1. PtSeTe [P3m1], Rh incorporated on the Pt sublattice, 1 out of 9: PET-OMat-S (machine-learned potential) (remark: doubtful: it includes the strain energy of another functional's geometry) substitution energy E_sub -0.09 eV
2. Ti4CN3 [Pmmm]: PBEsol+U DOS within ~0.4 eV of E_F 0.352 states/eV per atom
3. platinum [Fm-3m]: r2SCAN (remark: doubtful: the average over energy may be far from the value at the Fermi level itself, and can even change the other way) DOS within ~0.4 eV of E_F 1.469 states/eV per atom
4. tin(IV) fluoride [I4/mmm], 2D sheet, 3 ML: HSE06@PBE CBM depth below vacuum 6.68 eV